Simulation summary

* ZnO in the B4 (wurtzite) structure, (0001) thin film, in-plane biaxial strain -1%, homogeneous ferroelectric switching along the path through the planar h-BN-like configuration: GGA-PBEsol (remark: the same calculation in r2SCAN+rVV10 missed its lab check; real films switch at far lower fields) forward-switching intrinsic Ec, from the steepest gradient of the energy–polarization path 33.7 MV/cm, Ec (intrinsic, max. path slope, backward) 33.7 MV/cm
* wurtzite Al0.75Sc0.25N doped with 8.33% Y on the cation sites, fully relaxed, one Al32Sc12Y4N48 SQS, uniform switching through the layered hexagonal (P6_3/mmc) structure: DFT-LDA (remark: the same calculation in r2SCAN+rVV10 missed its lab check; real films switch at far lower fields) forward-switching intrinsic Ec, from the steepest gradient of the energy–polarization path 12.5 MV/cm, Ec (intrinsic, max. path slope, backward) 11.2 MV/cm
* 12.5% Ce-substituted polar orthorhombic ZrO2 (Pca21) with layer-by-layer dopant filling of adjacent cation planes normal to b, tetragonal-phase-mediated homogeneous ferroelectric switching, Zr28Ce4O64 supercell, zero external stress: GGA-PBEsol (remark: the same calculation in r2SCAN+rVV10 missed its lab check; real films switch at far lower fields) forward-switching intrinsic Ec, from the steepest gradient of the energy–polarization path 6.3 MV/cm, Ec (intrinsic, max. path slope, backward) 6.4 MV/cm
* polar orthorhombic HfO2 with Ce substituting for 6.25% of the cations, ε = 0% (biaxial), (001) film, Hf30Ce2O64 SQS supercell, uniform P reversal along the tetragonal-mediated path: GGA-PBEsol (remark: the same calculation in r2SCAN+rVV10 missed its lab check; real films switch at far lower fields) forward-switching intrinsic Ec, from the steepest gradient of the energy–polarization path 15.3 MV/cm, Ec (intrinsic, max. path slope, backward) 14.8 MV/cm
* Al/Ta co-substituted Pca2₁ ZrO2 (Al on 3.12% of cation sites, Ta on 3.12% of cation sites), zero stress, single Zr30AlTaO64 SQS, homogeneous polarization switching via the tetragonal phase: GGA-PBEsol (remark: the same calculation in r2SCAN+rVV10 missed its lab check; real films switch at far lower fields) forward-switching intrinsic Ec, from the steepest gradient of the energy–polarization path 8.2 MV/cm, Ec (intrinsic, max. path slope, backward) 9.5 MV/cm
* calcium-doped Hf0.5Zr0.5O2 in the polar Pca2_1 phase, Ca on 3.12% of cation sites with compensating V_O on 1.56% of O sites, (111)-oriented film at -1% epitaxial strain, biaxial, one Zr16Hf15CaO63 special quasirandom structure, uniform switching in which polar layers become spacers and vice versa: GGA-PBEsol (remark: the same calculation in r2SCAN+rVV10 missed its lab check; real films switch at far lower fields) forward-switching intrinsic Ec, from the steepest gradient of the energy–polarization path 10.0 MV/cm, Ec (intrinsic, max. path slope, backward) 8.6 MV/cm
* polar orthorhombic (Pca2_1) HfO2, Sn on 3.12% of cation sites, uncompensated O vacancies on 3.12% of O sites, stress-free, one SQS (Hf31SnO62), homogeneous switching, polar layers become spacers and spacers become polar: r2SCAN+rVV10 (remark: this method missed its lab check; another path to the same state is lower; real films switch at far lower fields) forward-switching intrinsic Ec, from the steepest gradient of the energy–polarization path 15.7 MV/cm, Ec (intrinsic, max. path slope, backward) 13.5 MV/cm
* magnesium-doped HfO2 in the polar Pca2_1 phase, Mg on 3.12% of cation sites with compensating V_O on 1.56% of O sites, zero stress, single Hf31MgO63 SQS, homogeneous polarization switching via the tetragonal phase: r²SCAN (remark: the same calculation in r2SCAN+rVV10 missed its lab check; real films switch at far lower fields) forward-switching intrinsic Ec, from the steepest gradient of the energy–polarization path 18.4 MV/cm, Ec (intrinsic, max. path slope, backward) 14.0 MV/cm
* zinc-doped ZrO2 in the polar Pca2_1 phase, Zn on 6.25% of cation sites with compensating V_O on 3.12% of O sites, stress-free, one SQS (Zr30Zn2O62), homogeneous switching, polar layers become spacers and spacers become polar: DFT-LDA (remark: the same calculation in r2SCAN+rVV10 missed its lab check; real films switch at far lower fields) forward-switching intrinsic Ec, from the steepest gradient of the energy–polarization path 9.2 MV/cm, Ec (intrinsic, max. path slope, backward) 4.2 MV/cm
* polar orthorhombic (Pca2_1) ZrO2, Ge on 3.12% of cation sites, uncompensated O vacancies on 3.12% of O sites, zero stress, one Zr31GeO62 SQS supercell, coherent switching, oxygen moving across the cation planes, Pbcm pathway: DFT-LDA (remark: the same calculation in r2SCAN+rVV10 missed its lab check; real films switch at far lower fields) forward-switching intrinsic Ec, from the steepest gradient of the energy–polarization path 11.9 MV/cm, Ec (intrinsic, max. path slope, backward) 11.5 MV/cm
* wurtzite AlN with 8.33% B on the cation sublattice, the B atoms occupying only every other basal plane, Al44B4N48 cell relaxed to zero stress, spatially uniform P reversal passing through the layered hexagonal configuration: r2SCAN+rVV10 (remark: this method missed its lab check; real films switch at far lower fields) forward-switching intrinsic Ec, from the steepest gradient of the energy–polarization path 33.2 MV/cm, Ec (intrinsic, max. path slope, backward) 33.2 MV/cm
* polar orthorhombic (Pca21) ZrO2 with Ga on 6.25% of the cation sites and Ta on 6.25% of the cation sites, stress-free, one quasi-random Zr28Ga2Ta2O64 cell, uniform polarization reversal through the tetragonal structure: r²SCAN (remark: the same calculation in r2SCAN+rVV10 missed its lab check; real films switch at far lower fields) forward-switching intrinsic Ec, from the steepest gradient of the energy–polarization path 5.5 MV/cm, Ec (intrinsic, max. path slope, backward) 6.6 MV/cm
* wurtzite AlN doped with 16.7% In on the cation sites, fully relaxed, one Al40In8N48 SQS, uniform switching through the layered hexagonal (P6_3/mmc) structure: GGA-PBEsol (remark: the same calculation in r2SCAN+rVV10 missed its lab check; real films switch at far lower fields) forward-switching intrinsic Ec, from the steepest gradient of the energy–polarization path 32.3 MV/cm, Ec (intrinsic, max. path slope, backward) 32.2 MV/cm
* Y/Nb co-substituted Pca2₁ ZrO2 (Y on 12.5% of cation sites, Nb on 12.5% of cation sites), stress-free, one SQS (Zr24Y4Nb4O64), homogeneous switching, polar layers become spacers and spacers become polar: DFT-LDA (remark: the same calculation in r2SCAN+rVV10 missed its lab check; real films switch at far lower fields) forward-switching intrinsic Ec, from the steepest gradient of the energy–polarization path 8.5 MV/cm, Ec (intrinsic, max. path slope, backward) 9.5 MV/cm
* nickel-doped ZrO2 in the polar Pca2_1 phase, Ni on 3.12% of cation sites with compensating V_O on 1.56% of O sites, zero stress, single Zr31NiO63 SQS, homogeneous polarization switching via the tetragonal phase: GGA-PBEsol (remark: the same calculation in r2SCAN+rVV10 missed its lab check; probably an upper bound; real films switch at far lower fields) forward-switching intrinsic Ec, from the steepest gradient of the energy–polarization path 10.7 MV/cm, Ec (intrinsic, max. path slope, backward) 8.6 MV/cm
* charge-compensated La/Y co-doped polar orthorhombic HfO2 (Pca2_1) with La on 6.25% and Y on 6.25% of cation sites and vacancies on 3.12% of O sites, zero stress, single Hf28La2Y2O62 SQS, homogeneous polarization switching via the tetragonal phase: DFT-LDA (remark: the same calculation in r2SCAN+rVV10 missed its lab check; includes an atom's hop to another site; the tetragonal structure is distorted; real films switch at far lower fields) forward-switching intrinsic Ec, from the steepest gradient of the energy–polarization path 9.1 MV/cm, Ec (intrinsic, max. path slope, backward) 12.0 MV/cm
* polar orthorhombic (Pca21) ZrO2 with Y on 6.25% of the cation sites and compensating vacancies on 1.56% of the O sites, stress-free, one quasi-random Zr30Y2O63 cell, uniform polarization reversal with the polar and spacer layers swapping roles: r2SCAN+rVV10 (remark: this method missed its lab check; real films switch at far lower fields) forward-switching intrinsic Ec, from the steepest gradient of the energy–polarization path 7.4 MV/cm, Ec (intrinsic, max. path slope, backward) 5.7 MV/cm
* magnesium-doped wurtzite ZnO (25% of cation sites) with dopants filling consecutive basal planes in turn, Zn36Mg12O48 cell relaxed to zero stress, spatially uniform P reversal passing through the layered hexagonal configuration: DFT-LDA (remark: the same calculation in r2SCAN+rVV10 missed its lab check; real films switch at far lower fields) forward-switching intrinsic Ec, from the steepest gradient of the energy–polarization path 15.0 MV/cm, Ec (intrinsic, max. path slope, backward) 15.0 MV/cm
* polar orthorhombic (Pca21) Hf0.5Zr0.5O2 with Sb on 12.5% of the cation sites and compensating vacancies on 3.12% of the O sites, stress-free, one quasi-random Hf14Zr14Sb4O62 cell, uniform polarization reversal with the polar and spacer layers swapping roles: DFT-LDA (remark: the same calculation in r2SCAN+rVV10 missed its lab check; real films switch at far lower fields) forward-switching intrinsic Ec, from the steepest gradient of the energy–polarization path 12.8 MV/cm, Ec (intrinsic, max. path slope, backward) 3.8 MV/cm
* wurtzite AlN with B on 12.5% of the cation sites, stress-free, one quasi-random Al42B6N48 cell, uniform polarization reversal through the layered hexagonal structure: DFT-LDA (remark: the same calculation in r2SCAN+rVV10 missed its lab check; real films switch at far lower fields) forward-switching intrinsic Ec, from the steepest gradient of the energy–polarization path 31.6 MV/cm, Ec (intrinsic, max. path slope, backward) 31.6 MV/cm
* lead-doped Hf0.5Zr0.5O2 in the polar Pca2_1 phase, Pb on 6.25% of cation sites with compensating V_O on 3.12% of O sites, zero stress, one Hf15Zr15Pb2O62 SQS supercell, coherent switching, oxygen moving across the cation planes, Pbcm pathway: r2SCAN+rVV10 (remark: this method missed its lab check; real films switch at far lower fields) forward-switching intrinsic Ec, from the steepest gradient of the energy–polarization path 14.9 MV/cm, Ec (intrinsic, max. path slope, backward) 14.8 MV/cm
* polar orthorhombic HfO2 with Si substituting for 6.25% of the cations, (111)-oriented film at +2% epitaxial strain, biaxial, one Hf30Si2O64 special quasirandom structure, uniform switching in which polar layers become spacers and vice versa: r2SCAN+rVV10 (remark: this method missed its lab check; the polar phase is strongly distorted; another path to the same state is lower; real films switch at far lower fields) forward-switching intrinsic Ec, from the steepest gradient of the energy–polarization path 7.0 MV/cm, Ec (intrinsic, max. path slope, backward) 9.8 MV/cm
* wurtzite AlN with In on 8.33% of the cation sites, with the dopants filling adjacent basal planes in turn, stress-free, Al44In4N48 cell, uniform polarization reversal through the layered hexagonal structure: DFT-LDA (remark: the same calculation in r2SCAN+rVV10 missed its lab check; real films switch at far lower fields) forward-switching intrinsic Ec, from the steepest gradient of the energy–polarization path 31.0 MV/cm, Ec (intrinsic, max. path slope, backward) 31.0 MV/cm
* charge-compensated Y/Sc co-doped polar orthorhombic ZrO2 (Pca2_1) with Y on 6.25% and Sc on 6.25% of cation sites and vacancies on 3.12% of O sites, stress-free, one SQS (Zr28Y2Sc2O62), homogeneous switching, polar layers become spacers and spacers become polar: GGA-PBEsol (remark: the same calculation in r2SCAN+rVV10 missed its lab check; a more distorted form of the stress-free polar phase is lower; real films switch at far lower fields) forward-switching intrinsic Ec, from the steepest gradient of the energy–polarization path 6.3 MV/cm, Ec (intrinsic, max. path slope, backward) 3.7 MV/cm